With r2SCAN, we obtain for Sn6PtSr2 (No. 164) a density of states at the Fermi level with spin-orbit coupling of 0.42 per eV per atom.

Calculations on GeSCl2 (Pnna) with r²SCAN+rVV10 yield a hull distance of 8 meV per atom, an atomization energy per atom of 3.30 eV/atom and a ρ of 2.72 g/cm3.

With HSE06, we obtain for GdMgFe2O6 (P1) a theoretical band-gap energy of 1.28 eV.

With r²SCAN+rVV10, we obtain for Ta3In2Se6 (No. 187) a Bader volume averaged over In sites of 25.2 Å³, a Bader volume averaged over Ta sites of 14.3 Å³ and a Bader volume averaged over Se sites of 25.7 Å³.